DFT results

defect chalcopyrite cadmium indium telluride; at 0 K, r²SCAN+rVV10; largest linear electro-optic coefficient at constant strain: 6.91 pm/V; constant-strain EO figure of merit n³r in the most favorable direction: 171.6 pm/V; highest ratio of constant-strain n³r to relative permittivity along the field: 15.00 pm/V
rhombohedral RbGeBr3 (R3m); at 0 K, r²SCAN; largest linear electro-optic coefficient at constant strain: 35.43 pm/V; maximum n³r (clamped): 318.6 pm/V; clamped (n³r/ε)_max with ε along the field: 21.42 pm/V
NbRaO<sub>3</sub>F (Cmc2<sub>1</sub>); at 0 K, r²SCAN; largest linear electro-optic coefficient at constant strain: 5.06 pm/V; constant-strain EO figure of merit n³r in the most favorable direction: 36.9 pm/V; highest ratio of constant-strain n³r to relative permittivity along the field: 1.83 pm/V
CsCaICl2 (I4/mcm); at 0 K, the Pockels tensor; largest linear electro-optic coefficient at constant strain: 0.00 pm/V; highest ratio of constant-strain n³r to relative permittivity along the field: 0.00 pm/V; constant-strain EO figure of merit n³r in the most favorable direction: 0.0 pm/V
CaCsAs (P4/nmm); at 0 K, the Pockels tensor; largest linear electro-optic coefficient at constant strain: 0.00 pm/V; clamped (n³r/ε)_max with ε along the field: 0.00 pm/V; maximum n³r (clamped): 0.00 pm/V
AlAuGeSe<sub>4</sub> (Pc); at 0 K, r²SCAN; largest linear electro-optic coefficient at constant strain: 6.29 pm/V; constant-strain EO figure of merit n³r in the most favorable direction: 139.9 pm/V; highest ratio of constant-strain n³r to relative permittivity along the field: 12.81 pm/V
K2 O4 Si1 Zn1 (I-4, No. 82); at 0 K, LDA; largest linear electro-optic coefficient at constant strain: 2.06 pm/V; maximum n³r (clamped): 10.5 pm/V; highest ratio of constant-strain n³r to relative permittivity along the field: 1.20 pm/V
NaZrMnH6 (P4/nmm); at 0 K, the Pockels tensor; largest linear electro-optic coefficient at constant strain: 0.00 pm/V; highest ratio of constant-strain n³r to relative permittivity along the field: 0.00 pm/V; constant-strain EO figure of merit n³r in the most favorable direction: 0.0 pm/V